| crystal | method | remark | adatom adsorption energy E_ads (gas-phase atom as zero, negative if bound) [eV] |
|---|---|---|---|
| lone Bi ad-atom on Pt(100) | RPBE | the same calculation in r2SCAN+rVV10 missed its lab check on metal adatoms | -4.616 |
| single Mn atom adsorbed on the Ta(110) surface at a biaxial tensile strain of 1.5% | r2SCAN+rVV10 | this method missed its lab check on metal adatoms | -3.460 |
| lone Pb ad-atom on Al(111) | DFT (PBEsol) | the same calculation in r2SCAN+rVV10 missed its lab check on metal adatoms | -3.230 |
| lone Y ad-atom on Cu(100) | DFT (PBEsol) | the same calculation in r2SCAN+rVV10 missed its lab check on metal adatoms | -4.628 |
| single Pt adatom on 1L-MoSe2 | HSE06+D3(BJ)//r2SCAN+rVV10 | the same calculation in r2SCAN+rVV10 missed its lab check on metal adatoms | -2.949 |
| adsorbed Hf monomer on clean NiSi(010) (Miller indices referred to the Pnma cell with shortest edge b) | r2SCAN+rVV10 | this method missed its lab check on metal adatoms; a lower site may have been missed; the adatom is metastable, as it's lower once it enters or rearranges the surface; the thin slab distorts; the surface is metastable, as it has a lower form | -7.149 |